Simulation summary

crystal  symmetry  system  functional  S–Bi nearest-neighbour bond length for charge 0 [Å]  displacement of S from the lattice site in charge state 0 [Å]
Bi3SbTe6  R-3m  S on Te's site, an ordered alloy, on the 6c site with 3 Bi neighbours at a mean 3.07 Å  r²SCAN+rVV10  2.75  0.48